DFT results

Task: estimate the PET-OMat-S (machine-learned potential) result for VMnAl2 [F-43m] (-3% uniaxial strain along [110]).
Answer: E(ε) − E(0) 4.981 meV per atom and σ (uniaxial, tension positive) -3.891 GPa

Task: estimate the LAK result for vanadium phosphide (VP) [P$\bar{6}$m2, no. 187] (remark: doubtful: the average over energy may be far from the value at the Fermi level itself, and can even change the other way).
Answer: electronic density of states near the Fermi level (within about 0.4 eV) 0.413 states/eV per atom

Task: estimate the r2SCAN result for Zn$_3$Cd$_2$HgTe$_6$ [P3m1, no. 156].
Answer: electron band mass 0.08 m_0

Q: What does r2SCAN give for Sr2Ca2Ru4SiGe3 [I4mm] (+1.6% biaxial strain in the (001) plane)?
A: The electronic density of states near the Fermi level (within about 0.4 eV) is 0.366 states/eV per atom, the E(ε) − E(0) is 5.838 meV per atom and the average in-plane stress (σ$_{xx}$ + σ$_{yy}$)/2 (tensile > 0) is 2.719 GPa.